Task: estimate the r²SCAN result for C at the Σ7 (21-30)[0001] symmetric tilt grain boundary in hcp Ru (most stable interstitial site, one solute atom per 0.61 nm²) (remark: this method missed its lab check).
Answer: segregation energy from an interstitial site in bulk Ru (negative if bound) -1.30 eV

Q: What does r2SCAN+rVV10//rev-vdW-DF2 give for Al(CH3)ClI adsorbed on Al-terminated γ-TiAl(110) (remark: the same calculation in rev-vdW-DF2 missed its lab check; some starts fell apart, so it may be short-lived; the slab's lower magnetic state isn't used)?
A: The adsorption energy (negative if bound) is -1.95 eV and the formation energy (against Al(s), CH4(g), HCl(g), HI(g) and H2(g)) is -3.38 eV.

Task: estimate the r2SCAN+rVV10 result for single gold adatom on suspended monolayer TiS2 (1T polytype) without defects (at the site where it adsorbs).
Answer: Bader charge of Au 0.12 e, Hirshfeld moment of Au 0.00 μB, net spin moment 0 μB, shortest Au-S distance 2.24 Å and shortest Au-Ti distance 2.68 Å

Q: What does RPBE ΔSCF on r2SCAN+rVV10 geometries give for a Si atom (in C6H15O3Si; bonded to 3 O, and to O of the surface) of reacted Si(OEt)4 (split into C6H15O3Si (on Mo and O) and C2H5O (on Mo)) on Mo(110)-(2×1) with 0.5 ML of O in threefold hollow sites (adsorbed at an areal density of 0.89/nm²) (remark: not checked against measurements; other products may be lower)?
A: The core-level Si 2p3/2 binding-energy shift (relative to Si bonded to 4 O in gaseous Si(OEt)4, after adding the adsorbate-free surface's work function) is 0.06 eV.

Q: What does HSE06 ΔSCF on r2SCAN+rVV10 geometries give for a Cl atom (in Cl3HTa; bonded to Ta; Cl-Ta 2.25 Å) of the adsorbed product of the step O-TaCl4* + SiH4 → O-TaHCl3* + SiH3Cl (earlier: TaCl5 binds at O-H and loses Cl as HCl) on silanol-terminated SiO2 (α-cristobalite, (101) face) with 4.9 single ≡Si–OH sites per nm² (adsorbed at an areal density of 0.61/nm²) (remark: its lab check passed, but had no case like this; the product may have lower forms)?
A: The core-level Cl 2p3/2 binding energy (from the vacuum level of the adsorbate-free surface, calibrated to one measured line) is 205.72 eV.

Task: estimate the PBE0-D3(BJ)//ωB97X-D3(BJ) result for the prereaction adduct in the vapor-phase silylation AlF3 + SiH2Cl2 → Al(SiHCl2)F2 + HF (singlet state) (remark: not checked against measurements).
Answer: enthalpy at 298 K relative to the separated reactants -58.6 kJ/mol

Q: What does rev-vdW-DF2 give for O3 adsorbed on bare CoSi2(111), ending in a Si-Co-Si trilayer (coverage 0.91 per nm², intact) (remark: not checked against measurements; at best metastable, as a reacted form is lower in r2SCAN+rVV10)?
A: The adsorption energy (negative if bound) is -3.32 eV.

Task: estimate the scalar-relativistic r2SCAN result for the Ru + Sb system (two neutral atoms in free space) (spin treatment: unrestricted, state: lowest found).
Answer: net number of unpaired spins (1.4 Å apart) 1, net number of unpaired spins (1.5 Å apart) 1, net number of unpaired spins (1.6 Å apart) 1, net number of unpaired spins (1.8 Å apart) 1 and net number of unpaired spins (2 Å apart) 1

Task: estimate the HSE06 (relaxed in HSE06) result for oxygen vacancy, low-density amorphous InGaZnO4, 4.75 g/cc (number of atoms: 168, sample index: 8) (remark: a learned potential made the glass; not checked against measurements; corrected for the glass's own relaxation; a lower path may be missing).
Answer: long-range migration barrier from the deepest site (charge +2) 1.56 eV

Task: estimate the r2SCAN+rVV10 result for ClF3 adsorbed on Si(100)-(2×1), with one NH2 and one H on each dimer, and every NH2 on the same side of the row (coverage 0.85 per nm², intact) (remark: at best metastable, as a reacted form is lower in r2SCAN+rVV10).
Answer: net Bader charge on the adsorbate -0.52 e and vacuum level shift on adsorption 0.59 eV

Task: estimate the HSE06 result for interstitial Cr in monoclinic HfO2 in P21/c (remark: a lower state may be missing; this method missed its lab check on levels).
Answer: emission width at 300 K (electron capture at charge +3) 0.77 eV

Task: estimate the LAK with a full core hole on r2SCAN geometries result for an O atom (neighbours Ga at 1.87 Å (which has 4 O), Zn at 1.98 Å (4 O), Zn at 1.99 Å (4 O), In at 2.54 Å (4 O); 3.35 Å from the defect) at an O vacancy (charge 0; the missing O was bonded to 2 In and 1 Ga; nearest metals Ga at 1.5 Å, In at 1.8 Å, In at 2.5 Å, Ga at 3.4 Å and Zn at 3.5 Å) in amorphous In-Ga-Zn-O (In:Ga:Zn = 3:1:2) (broadened by 1 eV, energy scale aligned to the experimental peak of ZnO) (remark: such values missed their lab check; a learned potential made the glass).
Answer: onset of the O K-edge absorption (where the cross-section reaches 0.25 Mb) 531.72 eV, centroid of the O K-edge absorption (over 528 to 548 eV) 538.21 eV, peak energy of the O K-edge absorption (1st of 3 peaks) 534.9 eV, peak energy of the O K-edge absorption (2nd of 3 peaks) 536.2 eV and peak energy of the O K-edge absorption (3rd of 3 peaks) 544.7 eV

Q: What does B2GP-PLYP-D3(BJ)//ωB97X-D3(BJ) give for the gas-phase dissociative ionization e⁻ + BCl3(PMe3) → BCl2(PMe3) + Cl⁺ + 2 e⁻ (remark: not checked against measurements)?
A: The thermochemical threshold energy at 0 K is 17.53 eV.

Q: What does ωB97X-D3(BJ) give for the reactant complex of the gas-phase reaction HN(CH3)2 + SiF(OSiH3)3 → HF + Si(OSiH3)3(N(CH3)2) (singlet; second reactant: a molecular model of a fluoride; surface modeled: silica)?
A: The entropy at 298 K and 1 bar relative to the separated reactants is -201.0 J/(mol K) and the total Hirshfeld charge on the first reactant's atoms is 0.31 e.

Task: estimate the HSE06 result for the P_{Si}–B_{Si} complex in β-Si3N4 (charge -1, spin 1/2, about C1 symmetry, nucleus: P with 4 N at 1.67 to 1.79 Å, part of the defect and with the most spin) (remark: this charge is never the stable one).
Answer: net spin on the atom (in its Voronoi cell) 0.360 electrons, net s spin on the atom (in its PAW sphere) 0.036 electrons, net p spin on the atom (in its PAW sphere) 0.135 electrons and net d spin on the atom (in its PAW sphere) 0.072 electrons

Q: What does harmonic transition-state theory on rev-vdW-DF2 give for the reaction SiI3CH3* → SiI2CH3* + I* on Cu(111) (remark: this method missed its lab check on barriers)?
A: The log10 of the forward rate constant in s⁻¹ (200 °C) is 12.8, the log10 of the forward rate constant in s⁻¹ (300 °C) is 12.9, the log10 of the forward rate constant in s⁻¹ (400 °C) is 13.0, the log10 of the backward rate constant in s⁻¹ (300 °C, per site at unit coverages) is 7.4 and the log10 of the reaction probability per collision from the gas (300 °C) is 0.0.

Task: estimate the optB88-vdW//r2SCAN+rVV10 result for H2O adsorbed on a full inhibitor layer of bis(dimethylamino)dimethylsilane (bound by SiMe2(NMe2)2 + H* → SiC4H12N* + C2H7N; 2.0 per nm²) on amorphous TiO2 with 4.1 OH per nm² (1.46 nm² cell) (remark: r2SCAN+rVV10 missed its lab check on layers' densities and losses; one patch of a glass that a learned potential made).
Answer: molecular adsorption energy (negative if bound) -0.67 eV

Q: What does PBEsol give for perovskite CaTiO3 containing 1 Ca vacancy and 2 interstitial H per 8 formula units (0 K clamped monodomain response, lowest-energy atomic arrangement found, zero-stress geometry in P1, axes a_pc ≤ b_pc ≤ c_pc) (remark: the same calculation in r2SCAN+rVV10 missed its lab check; seems to include a switch that may be irreversible; the cell is polar, so this may be a frozen ferroelectric's response; r2SCAN+rVV10 overestimates undoped CaTiO3's permittivity)?
A: The permittivity between fields of ±1 MV/cm (along b) is 174, the polarization induced by 1 MV/cm (along b, in the stiffer sense) is 10.73 μC/cm², the energy density stored at 1 MV/cm (along b, in the stiffer sense) is 4.55 J/cm³, the polarization induced by 1 MV/cm (along b, in the softer sense) is 19.96 μC/cm² and the energy density stored at 1 MV/cm (along b, in the softer sense) is 8.95 J/cm³.

Q: What does HSE06 on r2SCAN+rVV10 geometries give for antipolar orthorhombic Pbca HfO2 with 6.25% uncompensated O vacancies on the O sites (Hf32O60 cell at its equilibrium lattice parameters) (remark: not checked against measurements)?
A: The highest filled level relative to the polar Pca21 phase's (aligned at the anions) is -0.08 eV and the lowest empty level relative to the polar Pca21 phase's (aligned at the anions) is 0.20 eV.

Task: estimate the optB88-vdW//r2SCAN+rVV10 result for an inhibitor layer of methanethiol (bound by MeSH + OH* → CH3S* + H2O) on amorphous Al2O3 surface with an OH density of 7.2 nm⁻² (1.11 nm² supercell) (remark: r2SCAN+rVV10 missed its lab check on layers' densities and losses; one patch of a glass that a learned potential made; the slab has a lower form).
Answer: reaction energy per added molecule (from 0 to 0.9 per nm²) 0.20 eV, reaction energy per added molecule (from 0.9 to 1.8 per nm²) 0.21 eV, reaction energy per added molecule (from 1.8 to 2.7 per nm²) 0.07 eV and reaction energy per added molecule (from 2.7 to 3.6 per nm²) 0.30 eV

Q: What does r2SCAN+rVV10 give for an inhibitor layer of butanethiol (bound by BuSH + NH2* → C4H9S* + NH3) on amorphous Si2N2O with 1.7 NH2, 3.4 OH and 3.4 NH per nm² (1.18 nm² cell, 0.8 molecules per nm²) (remark: one patch of a glass that a learned potential made; the slab has a lower form; this layer may not form)?
A: The mean length of the S-Si bonds to the surface is 2.12 Å, the mean Bader charge of a molecule's largest adsorbed fragment is -0.71 e and the change in the cell's dipole moment from the uninhibited surface (positive if its positive end points outward) is -0.09 e Å.

Task: estimate the ωB97M-V/C-PCM//B3LYP-D4 result for germanium Ge-Ge bond oxidation (aqueous, oxidizer H2O2, cluster model Ge(GeH3)2(OH)-GeH3) (3 additional explicit water molecules, 1 M etchant, single-step oxidation) (remark: this method missed its lab check; B3LYP-D4 and ωB97M-V disagree, so the saddle may be misplaced; probably too high, as this functional overestimates saddles with a long O-O bond; ωB97M-V's barriers for Ge and SiGe are far above those from measured etch rates).
Answer: Gibbs energy barrier at 25 °C (largest rise from the reactants or any minimum reached first) 157.2 kJ/mol and log10 of the Eyring rate per bond in s⁻¹ (25 °C, 1 mol/L of etchant) -14.7

Task: estimate the r²SCAN result for an O atom (bonded to 1 In and 2 Zn; 3.20 Å from the defect) at interstitial H (charge +1; as a hydroxyl; nearest metals In at 2.6 Å, In at 2.7 Å, In at 2.8 Å, Ga at 2.8 Å and In at 3.0 Å) in amorphous In-Ga-Zn-O (In:Ga:Zn = 3:1:1) (remark: not checked against measurements; a learned potential made the glass; without the cell's charged background, about 0.2 eV higher per unit of positive charge; with the core hole its sign may differ).
Answer: initial-state O 1s binding-energy shift (relative to its element's mean in the defect-free film) -0.36 eV and initial-state O 1s binding-energy shift (relative to the same atom without the defect) 0.22 eV

Task: estimate the HISS result for substitutional tin (Sn_In) with additional hydrogen near the a-Al2O3/a-In3GaZn2O8 heterointerface (0.0 Å into the a-Al2O3 from interface 1) (remark: one site in one model; not checked against measurements).
Answer: binding energy (positive if bound) relative to a free H atom (charge +1 before and after) 1.60 eV, binding energy (positive if bound) relative to a free H atom (Fermi level at the VBM of amorphous In3GaZn2O8) 5.59 eV, binding energy (positive if bound) relative to a free H atom (Fermi level at mid-gap of amorphous In3GaZn2O8) 4.00 eV and binding energy (positive if bound) relative to a free H atom (Fermi level at the CBM of amorphous In3GaZn2O8) 2.41 eV